thallium scandium selenide (TlScSe2) (R-3m), temperature: 600, carriers: electrons, doping: 19
functional: strained cells' stresses (r2SCAN+rVV10)
longitudinal modulus M passed to AMSET: 91 GPa

Li6BeO4 (P42/nmc), temperature: 300, bands: hse06, carriers: holes, doping: 19
functional: strained cells' stresses (r2SCAN)
longitudinal modulus M passed to AMSET: 216 GPa